Simulation summary

[r2SCAN+U shifted to the HSE06 gap] monoclinic Li3Mn3CrO8 (C2/m, #12): refractive index at 589 nm (nearly perpendicular to the ab plane) = 2.13, refractive index at 589 nm (along b) = 2.48, refractive index at 589 nm (at 8° from a) = 2.55
[DFT (r2SCAN)] BaSb2B2O7 (R32): energy above hull = 8 meV/atom, cohesive energy = 5.56 eV/atom, density = 5.16 g/cm³, formation energy with spin-orbit coupling = -2.268 eV/atom
[DFT (r2SCAN)] tetragonal Zn2In2Ga (P4/mbm, #127): permittivity at 633 nm (ε1) = -45, permittivity at 633 nm (ε2) = 17
[DFT (r2SCAN)] Nb2InB (P63/mmc): states at the Fermi level = 0.25 per eV per atom
[r2SCAN+rVV10 shifted to the HSE06 gap] trigonal RbNdSnBr6 (P312, #149): refractive index at 589 nm (across c) = 2.00, refractive index at 589 nm (along c) = 1.93
[DFT (r2SCAN)] monoclinic Zn4FeSe5 (Cm, #8): volume = 22.8 Å³ per atom
[DFT (r2SCAN)] LaRhGa2Al4 (P4/mmm): field gradient Vzz (Ga) = -0.54 ×10²¹ V/m², field gradient's asymmetry (Ga) = 0.00, quadrupole coupling size (Ga) = 2.24 MHz, highest NQR line (Ga) = 1.12 MHz, field gradient Vzz (Al) = 2.34 ×10²¹ V/m², field gradient's asymmetry (Al) = 0.28
[r2SCAN+rVV10] K3Er2YSe6 (C2/m): formation energy = -2.05 eV per atom
[DFT (r2SCAN)] monoclinic Ti6BN3 (P21/m, #11): interband ε2 (3 eV) = 15, interband ε2 (5 eV) = 8.7
[DFT (r2SCAN)] Zr4Bi2AsP (P-3m1): quadrupole coupling size (As) = 8.66 MHz, highest NQR line (As) = 4.33 MHz, field gradient Vzz (P) = 0.30 ×10²¹ V/m², field gradient's asymmetry (P) = 0.00
[DFT (r2SCAN)] tetragonal Mg2Rh2PdZn5 (P4/mbm, #127): unscreened plasma energy of free electrons = 4.12 eV, least unscreened plasma energy over polarisations = 3.69 eV, lowest plasmon = 14.05 eV, plasmonic quality −ε1/ε2 at 633 nm = 0.38, sunlight absorbed by an opaque piece = 39 %, daylight through a 10 nm film = 35 %
[DFT (r2SCAN)] Sr2(OH)2BrCl (P3m1): formation energy = -2.28 eV per atom
[r2SCAN+rVV10] monoclinic Zn3AsAt3 (Pm, #6): electrons per atom (filled shells, Zn 3d) = 10, band centre from the valence band top (filled shells, Zn 3d) = -6.68 eV, electrons per atom (filled shells, As 4s) = 1.8, band centre from the valence band top (filled shells, As 4s) = -10.36 eV, electrons per atom (filled shells, As 4p) = 4.6, band centre from the valence band top (filled shells, As 4p) = -1.91 eV
[r2SCAN+rVV10] C5H4INO (Pna21): mean Bader charge (C) = 0.31 e, mean Bader charge (H) = 0.22 e, mean Bader charge (O) = -1.24 e, mean Bader charge (N) = -1.35 e, mean Bader charge (I) = 0.13 e
[DFT (r2SCAN)] orthorhombic CaAuGa2 (Cmcm, #63): quadrupole coupling size (Ga) = 12.0 MHz, highest NQR line (Ga) = 6.66 MHz
[r2SCAN+rVV10] monoclinic Cs5H3Br2 (C2/m, #12): mean electron effective mass = 1.00 electron masses
[r2SCAN+rVV10] orthorhombic BaCaZnBi2 (Cmc21, #36): elastic constant (C44) = 14.0 GPa, elastic constant (C55) = 24.1 GPa, elastic constant (C66) = 38.3 GPa
[DFT (r2SCAN)] orthorhombic CaPd6Au6 (Immm, #71): mean Bader charge (Ca) = 1.52 e, mean Bader charge (Pd) = -0.05 e, mean Bader charge (Au) = -0.21 e
[DFT (r2SCAN)] rhombohedral CrMnNi4Sn2 (R-3m, #166): reflectance (450 nm) = 35 %, reflectance (550 nm) = 48 %, reflectance (633 nm) = 49 %, reflectance (650 nm) = 49 %
[r2SCAN+rVV10] monoclinic Cu2SeBr3 (C2/m, #12): mean Bader charge (Cu) = 0.63 e, mean Bader charge (Se) = -0.02 e, mean Bader charge (Br) = -0.41 e
[r2SCAN+rVV10] triclinic C17H23NO4 (P1, #1): mean Bader charge (C) = 0.17 e, mean Bader charge (H) = 0.09 e, mean Bader charge (O) = -1.07 e, mean Bader charge (N) = -0.57 e
[DFT (r2SCAN)] cubic ErPd2In (Fm-3m, #225): colour CIELAB (L*) = 79, colour CIELAB (a*) = 4, colour CIELAB (b*) = 38, colour CIELAB (C*) = 38
[DFT (r2SCAN)] Hf2AuZn6 (P-3m1): absorption of a small sphere in water (400 to 700 nm) = 18 μm²/μm³, absorption of a small sphere in water (700 to 1350 nm) = 4.8 μm²/μm³
[DFT (r2SCAN)] tetragonal Sc5AgGa2 (I4/mcm, #140): interband ε2 (0.5 eV) = 78, interband ε2 (0.75 eV) = 49, interband ε2 (1 eV) = 45, interband ε2 (1.25 eV) = 31, interband ε2 (1.5 eV) = 21, interband ε2 (2 eV) = 9.7